Calculations on TaW$_{3}$S$_{4}$Se$_{4}$ in Imm2 with HSE06+D3(BJ) yield a calculated energy gap of 0.00 eV.
With DFT (r2SCAN), we obtain for TaNb$_{6}$MoC$_{4}$ in P3m1 an enthalpy of formation of -0.58 eV per atom.
With TM, we obtain for RuAsSe in P2$_{1}$ a calculated smallest direct gap of 1.176 eV.
With r2SCAN+D3(BJ), we obtain for TaNb$_{2}$MoS$_{8}$ in Pmm2 an enthalpy of formation of -1.20 eV per atom.
Calculations on Ga$_{4}$TaNb$_{3}$O$_{16}$ in C2 (uniaxial strain ε = -3.6% along [001]) with DFT-PBEsol yield an energy difference ΔE with respect to the unstrained lattice of 11.72 meV per atom and a uniaxial stress (+ tensile, − compressive) of -9.553 GPa.
With hybrid DFT (HSE06), we obtain for VAu3 in Pm-3m a magnetic moment per atom of 0.80 μB per atom.
With LAK, we obtain for CsIBr$_{6}$ in P-1 (initial space group P-1) a calculated smallest direct gap of 2.222 eV.
Calculations on Ba$_{2}$PtCuSb$_{2}$ in P-6m2 with MACE-MPA-0 (machine-learned potential) (remark: without LO-TO splitting) yield a highest Γ-point phonon frequency of 156 cm⁻¹.